Calculated properties

At the r2SCAN level, V3Zn2N [P4132] shows a mean atoms-in-molecules (AIM) basin volume for V of 10.4 Å³, a mean atoms-in-molecules (AIM) basin volume for Zn of 14.2 Å³ and a mean atoms-in-molecules (AIM) basin volume for N of 9.9 Å³.
At the r2SCAN level, CrInO₄Cl [C2/m] shows a mean atoms-in-molecules (AIM) basin volume for In of 12.3 Å³, a mean atoms-in-molecules (AIM) basin volume for Cr of 7.3 Å³, a mean atoms-in-molecules (AIM) basin volume for Cl of 29.8 Å³ and a mean atoms-in-molecules (AIM) basin volume for O of 17.2 Å³.
At the r2SCAN level, TiMo [Imma] shows a mean atoms-in-molecules (AIM) basin volume for Ti of 11.2 Å³ and a mean atoms-in-molecules (AIM) basin volume for Mo of 20.8 Å³.
At the r2SCAN level, Zn₁₅Ti [P6̄m2] shows a mean atoms-in-molecules (AIM) basin volume for Ti of 11.2 Å³ and a mean atoms-in-molecules (AIM) basin volume for Zn of 14.6 Å³.
At the r2SCAN level, FeRh2Cu [Fm-3m] shows a mean atoms-in-molecules (AIM) basin volume for Fe of 10.0 Å³, a mean atoms-in-molecules (AIM) basin volume for Rh of 15.7 Å³ and a mean atoms-in-molecules (AIM) basin volume for Cu of 10.5 Å³.
At the r2SCAN level, Pt₉Mn₂As [P4/mmm] shows a mean atoms-in-molecules (AIM) basin volume for Mn of 9.5 Å³, a mean atoms-in-molecules (AIM) basin volume for Pt of 16.6 Å³ and a mean atoms-in-molecules (AIM) basin volume for As of 13.7 Å³.
At the r2SCAN+rVV10 level, Ag₃TlCs₂Cl₆ [P4/mmm] shows a mean atoms-in-molecules (AIM) basin volume for Cs of 38.8 Å³, a mean atoms-in-molecules (AIM) basin volume for Tl of 27.4 Å³, a mean atoms-in-molecules (AIM) basin volume for Ag of 24.7 Å³ and a mean atoms-in-molecules (AIM) basin volume for Cl of 30.0 Å³.
According to r2SCAN, RuNiP [P4/nmm] has a mean atoms-in-molecules (AIM) basin volume for Ni of 11.0 Å³, a mean atoms-in-molecules (AIM) basin volume for Ru of 15.0 Å³ and a mean atoms-in-molecules (AIM) basin volume for P of 12.4 Å³.
At the r2SCAN+U level, FeCd₆O₈ [I4/mmm] shows a mean atoms-in-molecules (AIM) basin volume for Cd of 14.5 Å³, a mean atoms-in-molecules (AIM) basin volume for Fe of 7.0 Å³ and a mean atoms-in-molecules (AIM) basin volume for O of 13.1 Å³.
At the r2SCAN level, Au₂GeBi₂ [P1̄] shows a mean atoms-in-molecules (AIM) basin volume for Au of 24.6 Å³, a mean atoms-in-molecules (AIM) basin volume for Ge of 18.1 Å³ and a mean atoms-in-molecules (AIM) basin volume for Bi of 27.6 Å³.
According to r2SCAN, AgPt₄Ca₅ [P4/mmm] has a mean atoms-in-molecules (AIM) basin volume for Ca of 13.0 Å³, a mean atoms-in-molecules (AIM) basin volume for Pt of 30.0 Å³ and a mean atoms-in-molecules (AIM) basin volume for Ag of 31.6 Å³.
At the r2SCAN level, La8Co2Ir [C2/m] shows a mean atoms-in-molecules (AIM) basin volume for La of 32.7 Å³, a mean atoms-in-molecules (AIM) basin volume for Co of 26.3 Å³ and a mean atoms-in-molecules (AIM) basin volume for Ir of 32.6 Å³.
According to r2SCAN, In₂Ag₂Mg [P3̄m1] has a mean atoms-in-molecules (AIM) basin volume for Mg of 7.3 Å³, a mean atoms-in-molecules (AIM) basin volume for Ag of 24.7 Å³ and a mean atoms-in-molecules (AIM) basin volume for In of 24.9 Å³.
According to r2SCAN, Mo₄SiB [P4/mcc] has a mean atoms-in-molecules (AIM) basin volume for Mo of 14.3 Å³, a mean atoms-in-molecules (AIM) basin volume for Si of 12.9 Å³ and a mean atoms-in-molecules (AIM) basin volume for B of 9.4 Å³.
According to r2SCAN, RhY₃O [Cmcm] has a mean atoms-in-molecules (AIM) basin volume for Y of 17.3 Å³, a mean atoms-in-molecules (AIM) basin volume for Rh of 34.6 Å³ and a mean atoms-in-molecules (AIM) basin volume for O of 14.3 Å³.
At the r2SCAN level, In₃Sc₂Y₃ [Immm] shows a mean atoms-in-molecules (AIM) basin volume for Y of 19.2 Å³, a mean atoms-in-molecules (AIM) basin volume for Sc of 17.9 Å³ and a mean atoms-in-molecules (AIM) basin volume for In of 36.7 Å³.